DFT results

compound & case & method & remark & result \\
\hline
H-covered InN(0001)-(2×2) surface with N adatoms & reaction GaH(g) → GaH* (adsorption of a growth species), 1.30 nm² cell & rev-vdW-DF2//r2SCAN+rVV10 & not checked against measurements; a bond of the slab itself opens & ΔE_ads (negative when energetically favorable) -2.24 eV \\
one H2O molecule on free-standing graphene with a 16-atom hole (four rings, fused as in pyrene) whose 10 rim atoms each carry one F & - & r2SCAN+rVV10 & r2SCAN+rVV10 missed its lab check on the few such cases measured & ΔE_ads in the physisorption well (negative when bound) -0.263 eV \\